Relaxed structures from a DFT study of interstitial H near the interface of Al2O3 on Si(001)

They can include metastable forms and reference structures, such as a clean host or a free molecule. Learned potentials proposed many of the starting structures, and made any amorphous part.

A periodic cell (Al108H9O186Si208, net moment 1 μB), relaxed in HSE06:
511
Lattice="10.8885 10.8885 0 -10.8885 10.8885 0 0.0498 0.3116 31.9149" pbc="T T T"
O 1.432 4.224 0.08
O -6.86 7.087 0.122
O 4.028 7.085 0.126
O 1.43 15.112 0.079
Si -2.514 2.578 0.549
Si 0.227 5.285 0.541
Si -5.786 5.918 0.535
Si 5.104 5.917 0.536
Si -4.881 10.42 0.505
Si 6.008 10.418 0.503
Si 0.227 16.174 0.541
Si -2.514 13.468 0.552
Si -0.189 0.452 0.678
Si 2.55 3.175 0.717
Si -7.857 8.242 0.723
Si 3.031 8.241 0.725
Si -3.153 8.764 0.66
Si 7.736 8.76 0.653
Si -0.191 11.342 0.682
Si 2.548 14.064 0.717
Si 1.378 6.95 1.814
Si -4.091 6.972 1.845
Si 6.8 6.971 1.843
Si -4.01 12.219 1.84
Si 6.879 12.218 1.836
Si 1.379 17.839 1.812
Si -1.331 4.161 1.887
Si -1.392 9.705 1.888
Si 9.501 9.698 1.876
Si -1.33 15.051 1.889
Si 1.425 1.543 1.98
Si 4.107 4.332 1.98
Si -6.58 9.664 2.001
Si 4.309 9.664 2.001
Si 1.424 12.434 1.983
Si 4.105 15.223 1.979
Si 5.521 13.721 3.146
Si -2.69 5.59 3.17
Si 0.036 8.314 3.177
Si -8.043 11.034 3.241
Si 2.847 11.035 3.24
Si -5.366 13.72 3.151
Si -2.689 16.479 3.172
Si 0.038 19.201 3.174
Si 0.003 2.853 3.332
Si 2.711 5.65 3.311
Si 8.218 11.018 3.341
Si 0.003 13.744 3.336
Si 2.71 16.541 3.312
Si -5.348 8.263 3.379
Si 5.544 8.262 3.376
Si -2.678 11.025 3.355
Si -4.032 4.208 4.542
Si -4.03 15.098 4.545
Si 1.388 4.24 4.642
Si -1.328 6.954 4.558
Si -9.464 9.664 4.553
Si 1.425 9.666 4.552
Si -6.726 12.421 4.596
Si 4.164 12.424 4.593
Si 1.387 15.133 4.645
Si -1.326 17.844 4.56
Si -1.32 1.487 4.682
Si 4.111 6.949 4.672
Si -6.782 6.951 4.675
Si -4.003 9.637 4.705
Si 6.896 9.636 4.695
Si -1.321 12.386 4.692
Si -5.393 5.553 5.948
Si -2.695 2.876 5.969
Si 2.778 2.868 5.965
Si 0.027 5.608 5.965
Si 5.5 5.553 5.95
Si -8.136 8.331 5.985
Si -2.637 8.278 6.011
Si 2.759 8.331 5.977
Si -10.808 11.005 5.964
Si -5.393 11.044 5.988
Si 0.082 11.008 5.963
Si 5.51 11.047 5.972
Si -2.692 13.779 5.985
Si 2.779 13.761 5.963
Si 0.028 16.502 5.973
Si -2.633 19.168 6.011
Si 1.425 1.488 7.325
Si -1.319 4.221 7.313
Si 4.143 4.218 7.322
Si -4.033 6.913 7.326
Si 1.409 6.956 7.328
Si -6.767 9.68 7.339
Si -1.269 9.659 7.333
Si 4.145 9.68 7.314
Si 1.427 12.382 7.324
Si -1.319 15.132 7.337
Si 4.139 15.111 7.324
Si -4.027 17.803 7.328
Si 1.404 17.851 7.342
Si -1.271 20.55 7.339
Si -4.034 12.404 7.35
Si 6.856 12.404 7.352
Si 0.043 2.852 8.673
Si -2.67 5.555 8.678
Si 2.789 5.585 8.674
Si -5.394 8.3 8.679
Si 0.072 8.315 8.697
Si 5.502 8.305 8.671
Si -8.123 11.023 8.709
Si -2.641 11.028 8.678
Si 2.799 11.026 8.673
Si 8.247 11.031 8.685
Si 0.046 13.747 8.679
Si -5.402 13.765 8.7
Si 5.484 13.77 8.699
Si -2.667 16.474 8.713
Si 2.786 16.477 8.681
Si 0.064 19.21 8.715
Si 1.418 4.215 10.012
Si -1.302 6.928 9.996
Si 4.158 6.936 10.045
Si -4.005 9.661 10.023
Si 1.458 9.662 10.036
Si 6.882 9.661 10.029
Si -6.755 12.389 10.035
Si 4.131 12.394 10.032
Si 1.412 15.114 10.026
Si -1.305 1.502 10.079
Si -4.03 4.227 10.061
Si -6.742 6.94 10.062
Si -9.482 9.673 10.092
Si -1.306 12.387 10.072
Si -4.026 15.109 10.061
Si -1.312 17.866 10.051
Si -2.701 2.855 11.431
Si -5.341 5.615 11.439
Si 0.064 5.596 11.352
Si -2.669 8.245 11.358
Si -8.116 8.29 11.42
Si 2.79 8.285 11.403
Si 8.223 8.318 11.438
Si 0.119 11.031 11.388
Si -5.354 11.05 11.362
Si 5.537 11.062 11.355
Si -8.133 13.73 11.379
Si -2.695 13.74 11.438
Si 2.752 13.733 11.386
Si -5.338 16.5 11.427
Si 0.056 16.497 11.368
Si 0.042 0.139 11.473
Si -1.122 9.461 12.586
Si -1.334 4.286 12.692
Si -6.7 9.686 12.672
Si 4.201 9.682 12.659
Si -6.728 15.082 12.668
Si 4.172 15.066 12.685
Si -1.345 15.181 12.703
Si 1.429 6.896 12.757
Si 9.532 9.682 12.845
Si -9.473 12.407 12.809
Si -4.108 12.423 12.823
Si 1.41 12.402 12.812
Si 6.839 12.372 12.827
Si -3.977 17.848 12.848
Si 1.392 17.818 12.779
Si -3.97 6.969 12.856
H -2.025 10.309 13.601
Si 2.844 5.507 14.002
Si 2.875 10.988 14.047
Si 2.834 16.402 14.006
Si -0.04 2.941 14.052
Si 0.062 8.212 14.141
Si -5.354 8.433 14.108
Si 5.537 8.42 14.097
Si -8.015 10.998 14.065
Si -0.056 13.828 14.057
Si -2.595 5.566 14.215
Si -5.466 13.791 14.159
Si 5.458 13.753 14.162
Si -2.609 16.454 14.229
Si -0.001 19.163 14.16
Si 8.159 11.038 14.268
Si -3.028 11.314 14.554
Si -6.722 6.963 15.258
Si 4.159 6.969 15.254
Si 1.45 9.668 15.333
Si 1.447 4.192 15.354
Si -9.434 9.667 15.355
Si 1.444 15.073 15.353
Si -1.383 1.654 15.513
Si 4.1 12.367 15.548
Si -4.058 15.081 15.53
Si 6.85 15.084 15.519
Si -6.775 12.383 15.552
Si -1.399 12.62 15.593
Si -1.284 6.95 15.662
Si 6.776 9.689 15.705
Si -1.284 17.831 15.675
Si -4.201 9.702 15.791
Si -10.415 11.488 16.394
Si 0.45 11.477 16.385
Si -5.17 5.904 16.637
Si 5.704 5.91 16.64
Si 2.678 8.138 16.603
Si -8.729 13.174 16.558
Si 2.145 13.163 16.556
Si 2.682 19.015 16.612
Si 0.524 5.809 16.749
Si 0.521 16.689 16.752
Si -2.904 8.123 17.023
Si 7.964 13.615 17.038
Si -2.907 18.998 17.021
O 1.572 7.024 17.134
Si -5.321 11.348 17.132
Si 5.6 11.328 17.082
Si -2.957 13.639 17.087
O 1.576 17.898 17.136
O -4.015 6.918 17.268
O -4.032 17.81 17.277
O 6.971 12.276 17.499
O -3.938 12.287 17.565
H 0.156 0.306 17.821
H 4.928 5.359 17.768
O -7.304 8.703 17.803
O 3.583 8.72 17.792
H 0.163 11.162 17.814
H 4.952 16.234 17.766
O 2.178 2.358 18.222
O 0.445 5.052 18.2
O 2.164 13.242 18.217
O 0.432 15.935 18.204
O -2.351 8.76 18.392
O 8.522 8.762 18.388
O -2.599 3.348 18.467
O -2.643 14.267 18.512
O 5.197 11.276 18.716
O -5.726 11.304 18.766
Al 1.061 3.629 19.244
Al 1.051 14.517 19.246
O -9.401 10.036 19.29
O 1.484 10.036 19.292
Al -9.28 11.745 19.283
Al 1.6 11.745 19.285
Al -3.878 11.787 19.435
Al 7.024 11.782 19.402
Al -7.164 8.266 19.461
Al 3.72 8.273 19.45
O 2.497 4.666 19.612
O -5.463 7.611 19.619
O 5.417 7.613 19.616
O -2.117 11.505 19.626
O 8.78 11.498 19.605
O 2.488 15.553 19.606
O 0.34 2.054 19.678
O 0.332 12.942 19.682
Al 1.155 6.047 19.755
O -5.476 15.588 19.846
O 5.393 15.598 19.829
Al 1.15 16.934 19.756
O -2.977 5.61 19.865
Al -2.246 9.639 19.933
Al 8.642 9.636 19.93
O -2.981 16.513 19.88
O 2.239 7.477 19.995
O 2.237 18.363 20.001
Al -3.244 3.774 20.142
Al -4.638 6.151 20.055
O -0.202 7.203 20.101
Al -4.64 17.048 20.055
O -0.204 18.094 20.101
Al -3.281 14.677 20.177
O -3.987 10.159 20.304
O 6.903 10.168 20.302
O -4.316 13.188 20.35
O 6.581 13.192 20.306
Al 0.848 8.781 20.359
Al -6.464 11.105 20.433
Al 4.44 11.11 20.4
Al 0.851 19.671 20.357
O -8.008 11.947 20.515
O 2.895 11.952 20.493
Al -1.056 1.598 20.627
Al 3.901 4.423 20.594
O 0.267 4.675 20.567
Al -1.065 12.498 20.638
Al 3.892 15.316 20.586
O 0.266 15.563 20.575
Al -1.771 6.628 20.707
O -6.61 9.405 20.698
O 4.279 9.416 20.681
Al -1.775 17.527 20.711
O -0.726 9.624 20.813
O -0.725 20.513 20.809
Al -4.87 8.721 20.97
Al 6.015 8.728 20.965
O -2.814 8.104 21.086
O -2.816 19.004 21.086
O -1.819 3.127 21.16
O -1.826 14.027 21.177
O -6.763 13.919 21.649
O 4.134 13.922 21.634
O -4.777 6.607 21.8
O 6.11 6.614 21.801
O -5.66 11.615 21.936
O 5.229 11.625 21.91
O -0.274 0.926 22.04
O 3.411 5.495 22.02
O -0.277 11.819 22.046
O 3.406 16.382 22.017
Al -0.444 4.429 22.144
O 1.372 9.201 22.116
Al -8.095 12.8 22.063
Al 2.815 12.79 22.056
Al -5.042 13.384 22.085
Al 5.853 13.391 22.058
O -3.962 14.946 22.071
O 6.932 14.943 22.053
Al -0.461 15.327 22.145
O 1.372 20.091 22.117
O -1.801 5.684 22.232
O -1.805 16.588 22.24
O 1.518 3.124 22.385
O 1.533 13.999 22.385
Al -0.248 10.034 22.52
Al -0.248 20.921 22.518
O -4.673 9.138 22.737
O 6.209 9.143 22.73
Al 4.658 6.467 22.763
Al 4.657 17.35 22.761
Al -2.683 8.441 22.888
Al 8.2 8.446 22.889
Al -4.221 10.93 22.92
Al 6.66 10.934 22.905
O -3.525 12.558 22.929
O 7.361 12.559 22.904
Al -2.563 3.12 22.965
Al 2.175 4.645 22.987
Al -2.563 14.007 22.98
Al 2.17 15.529 22.984
Al -3.663 5.572 23.099
O 0.721 5.604 23.053
Al -3.664 16.467 23.107
O 0.718 16.491 23.054
O -0.895 8.301 23.186
O -0.898 19.195 23.187
O -6.905 7.96 23.264
O 3.982 7.966 23.26
O -2.54 10.213 23.256
O 8.34 10.217 23.255
O -8.726 11.779 23.331
O 2.174 11.77 23.323
O -0.821 3.161 23.441
Al -8.461 8.761 23.41
Al 2.424 8.763 23.411
O -0.815 14.058 23.444
Al 0.419 1.795 23.517
Al 0.433 12.697 23.504
Al 0.016 6.988 23.947
Al 0.014 17.878 23.946
O -3.232 7.146 23.959
O -5.595 13.62 23.98
O 5.291 13.619 23.97
O -5.402 16.458 23.998
O 5.489 16.453 23.993
O -3.238 18.043 23.962
O -0.139 10.816 24.245
O -0.152 21.717 24.243
O -2.927 4.349 24.306
Al -5.908 9.174 24.277
Al 4.978 9.178 24.276
O -2.925 15.242 24.313
O 2.988 4.14 24.447
O 2.987 15.032 24.445
O -5.157 10.822 24.505
O 5.724 10.827 24.491
O 1.468 7.832 24.575
O 1.466 18.723 24.575
O 3.196 9.749 24.723
O -7.688 9.754 24.715
Al -6.136 15.093 24.714
Al 4.753 15.09 24.709
Al -1.751 10.473 24.839
Al 9.126 10.479 24.837
Al -8.739 11.327 25.084
Al 2.143 11.326 25.079
Al -5.804 12.308 25.095
Al 5.08 12.311 25.089
O 1.048 2.051 25.299
O 1.05 12.941 25.288
O -0.619 6.145 25.358
O -0.618 17.037 25.36
Al -2.009 5.061 25.59
Al -3.487 7.678 25.647
O -5.176 8.288 25.647
O 5.71 8.296 25.648
Al -2.008 15.954 25.596
Al 7.399 7.683 25.652
O -2.329 9.038 25.699
O 8.556 9.043 25.7
O -7.436 12.454 25.684
O 3.449 12.453 25.681
Al 2.334 3.139 25.854
Al 2.335 14.027 25.85
Al 2.006 8.438 26.195
O -2.341 11.477 26.193
O 8.542 11.482 26.191
Al 2.004 19.323 26.196
O -3.153 6.099 26.442
O -9.444 10.218 26.437
O 1.443 10.221 26.441
O -3.154 16.992 26.445
O -6.38 15.23 26.489
O 4.508 15.229 26.485
O 1.859 4.884 26.608
O -5.009 12.894 26.574
O 5.875 12.894 26.569
O 1.859 15.773 26.608
O -1.014 4.222 26.812
O 3.475 7.433 26.758
O -1.013 15.112 26.816
O 3.474 18.321 26.756
Al 0.283 5.744 26.922
Al 0.284 16.633 26.923
Al 3.414 5.701 27.068
Al 3.416 16.589 27.065
O 0.806 7.518 27.181
Al -3.529 12.25 27.191
Al 7.355 12.253 27.189
O 0.804 18.407 27.183
Al -5.69 8.111 27.42
Al 5.195 8.113 27.421
Al -2.655 9.754 27.356
Al 8.233 9.758 27.357
O -3.633 8.286 27.671
O 7.255 8.289 27.671
Al -10.468 10.861 27.747
O -8.117 13.762 27.721
Al -6.145 13.752 27.691
O 2.769 13.761 27.718
Al 4.742 13.752 27.688
Al 0.419 10.859 27.752
O -0.946 9.725 27.948
O -0.945 20.616 27.946
Al -1.212 2.98 27.997
Al -1.211 13.869 28
Al -3.262 6.588 28.166
O -3.827 10.881 28.229
O 7.06 10.883 28.228
O -2.919 13.533 28.18
O 7.968 13.534 28.177
Al -3.263 17.48 28.169
O -0.264 1.522 28.332
O -5.225 6.54 28.26
O 5.665 6.543 28.263
O -0.263 12.411 28.334
O -6.189 9.421 28.387
O 4.697 9.422 28.388
O -1.447 6.894 28.539
Al -0.241 8.137 28.477
O -1.449 17.785 28.543
Al -0.243 19.027 28.478
O 0.513 5.234 28.685
O 0.513 16.124 28.686
Al 1.914 4.201 28.801
O 3.334 5.273 28.84
O -6.442 12.241 28.795
O 4.445 12.242 28.793
Al 1.913 15.089 28.798
O 3.334 16.16 28.838
O -9.079 10.951 28.935
O 1.808 10.951 28.94
Al -8.17 12.437 28.953
Al 2.717 12.436 28.952
O -5.269 14.667 28.962
O 5.619 14.666 28.96
Al -5.423 10.746 29.134
Al 5.463 10.747 29.133
O -2.917 5.226 29.29
O -2.917 16.114 29.289
Al 5.015 5.4 29.418
Al 5.014 16.287 29.417
Al -3.586 14.527 29.537
Al 7.302 14.527 29.535
Al -1.067 5.413 29.623
Al -1.068 16.302 29.624
O -0.982 3.513 29.681
O -0.981 14.403 29.684
O 1.655 2.717 29.86
O 0.564 8.609 29.872
O 1.656 13.606 29.859
O 0.564 19.499 29.872
Al -0.017 2.088 30.17
Al -0.016 12.976 30.172
Al -9.477 9.954 30.378
Al 1.41 9.953 30.382
O -5.174 10.902 30.852
O 5.714 10.902 30.85
O -10.471 11.342 31.035
O 0.416 11.341 31.04
O -5.363 16.452 31.036
O 5.525 16.452 31.035
O -0.593 6.002 31.179
H -2.679 8.696 31.195
H 8.205 8.692 31.186
O -3.344 14.057 31.162
O 7.545 14.056 31.159
O -0.595 16.892 31.18
O -8.278 9.606 31.515
O 2.609 9.604 31.518
H -7.498 13.739 31.544
H 3.389 13.738 31.546
O -1.092 1.995 31.886
O -1.093 12.885 31.889
